Within PBEsol (partly with r²SCAN force constants) + T-matrix and Boltzmann transport, interstitial Zn in AlSb (F-43m) (neutral, 1e20 defects/cm³) (remark: the same calculation in r2SCAN missed its lab check) is found to have a mean phonon-defect scattering rate at 0.5 THz (force-constant perturbation only) of 0.098 ns⁻¹, a mean phonon-defect scattering rate at 1 THz (force-constant perturbation only) of 2.9 ns⁻¹, a mean phonon-defect scattering rate at 1.5 THz (force-constant perturbation only) of 66 ns⁻¹, a mean phonon-defect scattering rate at 2 THz (force-constant perturbation only) of 46 ns⁻¹ and a mean phonon-defect scattering rate at 3 THz (force-constant perturbation only) of 11 ns⁻¹.

The reaction H2(g) + CH3* → H* + CH4(g) (exchange with a surface group; the molecule's H atom bonds to the surface group's C atom, and the rest of the molecule stays on the surface) at a surface In atom on otherwise clean InN(11-20) surface (next to an H-covered N atom, in-plane cell area 1.40 nm²) was studied in r²SCAN+rVV10 (remark: not checked against measurements), where its surface reaction barrier from the adsorbed reactant, E_act equals 1.17 eV, its saddle-point energy relative to the separated reactants equals 1.03 eV, its barrier for the back reaction of the adsorbed products equals 1.32 eV and its energetic span δE, max(Ej − Ei) with state j after state i, desorption included equals 1.17 eV.

Within r²SCAN on HSE06 geometries, the (Be_B–C_N) defect complex in boron nitride (F-43m, no. 216) (charge -1, spin 1/2, about C3v symmetry, nucleus: B with 4 N at 1.53 to 1.58 Å, 4.08 Å from the atom with the most spin, mean of 3 alike) is found to have a nuclear quadrupole coupling constant of ¹¹B of -0.43 MHz and a net unpaired spin inside the atomic Voronoi polyhedron of 0.006 electrons.

The (Ga_Hf–W_Hf) defect complex in hafnium zirconate (Pc, no. 7) (polar orthorhombic phase, Hf and Zr in alternate (001) planes, charge -2, spin 3/2, about C1 symmetry, nucleus: Zr with 7 O at 2.04 to 2.25 Å, 3.43 Å from the atom with the most spin) was studied in DD-PBE0 on HSE06 geometries (remark: hardly checked against measurements for such a metal; the isotropic part lacks core polarization), where its axial hyperfine parameter b of ⁹¹Zr (defined by A∥ = a + 2b) equals 0.28 MHz.

Within B3LYP-D4/C-PCM, the fourth transition state in the aqueous cleavage of the Si-O bond of SiF3-OSiH3 (a cluster model of SiO2) by F⁻ (4 further explicit waters, etchant at 1 mol/L, associative path; at this point: H transfer) is found to have a Si-O bond distance (bond to the leaving group) of 1.843 Å and an imag. freq. (abs. value) of 530 1/cm.

Within PBEsol ΔSCF on r²SCAN geometries, an O atom (bonded to 2 Hf at 2.11 to 2.33 Å, 1 Zr at 2.21 Å and 1 La at 2.36 Å; bonded to the added La; 4.1 Å into the orthorhombic Hf0.5Zr0.5O2 from the electrode's outer plane that the polarization points away from) at La on Zr's site (2.9 Å into the orthorhombic Hf0.5Zr0.5O2 from the electrode's outer plane that the polarization points away from) in a stack of TiN(111)/o-Hf0.5Zr0.5O2/TiN(111) heterostructure with extra O at an areal density of 5.6 nm⁻² (remark: atoms' shifts narrowly missed their lab check; one small model of the interface; the oxide has a head-to-head domain wall; the shift's zero is unsure by a few tenths of an eV) is found to have an O 1s binding-energy shift relative to the defect-free orthorhombic Hf0.5Zr0.5O2 mean line, 3–5.5 Å from the metal interface of -0.43 eV, an initial-state part of the O 1s shift (relative to the mean line 3 to 5.5 Å from the metal in the orthorhombic Hf0.5Zr0.5O2 without the defect) of -0.44 eV and a final-state (screening) part of the O 1s shift (relative to the mean line 3 to 5.5 Å from the metal in the orthorhombic Hf0.5Zr0.5O2 without the defect) of 0.01 eV.

Within r2SCAN meta-GGA, an O atom (bonded to 2 In and 1 Ga; 3.44 Å from the defect) at an O vacancy holding one H (charge -1; as H on metal; the missing O was bonded to 2 Ga; nearest metals Ga at 1.4 Å, Ga at 1.7 Å, Ga at 2.6 Å, In at 2.9 Å and In at 3.5 Å) in amorphous In-Ga oxide (In:Ga = 1:2) (remark: such values missed their lab check; a learned potential made the glass; metals trap two of the electrons, and in HSE06 such forms are almost never as stable as charge +1) is found to have a ¹⁷O C_Q of 3.60 MHz and an asymmetry ηQ of the quadrupole coupling tensor of 0.18.

An O atom (bonded to 3 In and 1 Zn; 2.85 Å from the defect) at an O vacancy holding one H (charge +1; as H on metal; the missing O was bonded to 3 In; nearest metals In at 2.0 Å, In at 2.3 Å, In at 3.4 Å, In at 3.6 Å and In at 3.8 Å) in amorphous indium zinc oxide with an atomic In:Zn ratio of 2:1 was studied in r2SCAN meta-GGA (remark: not checked against measurements; a learned potential made the glass; without the cell's charged background, about 0.2 eV higher per unit of positive charge; with the core hole its sign may differ), where its O 1s XPS binding energy shift (initial-state approximation) referenced to the mean of all O sites in the defect-free film equals -0.09 eV and its initial-state O 1s core-level binding energy shift relative to the same atom in the defect-free structure equals 0.12 eV.